Calculated properties

Formula, System, Method, Remark, "top-minus-bottom electron barrier asymmetry at D = 0, expressed as a voltage [V]"
wurtzite Al0.67Sc0.33N(0001) film sandwiched between two Mo(110) electrodes under short-circuit boundary conditions, "8 cation planes thick, ordered alloy with zigzag chains of the rarer cation, bcc Mo strained to fit the film, abrupt single-domain model, with Al in place of all the outermost cations at its top interface", TASK on r2SCAN+rVV10 geometries, "not checked against measurements; such voltages were far off in lab checks, mostly with the wrong sign", 0.01
(111)-oriented polar orthorhombic Hf0.5Zr0.5O2 (space group Pca2_1) between short-circuited (0001)-oriented ruthenium electrodes, "6 cation planes thick, ordered alloy, hcp Ru strained to fit the film, abrupt single-domain model, polarization counted from cubic fluorite, with Mg in place of all the outermost cations and 1 O removed for each outermost cation at its top interface", PBEsol on r2SCAN+rVV10 geometries, "not checked against measurements; such voltages were far off in lab checks, mostly with the wrong sign", 0.75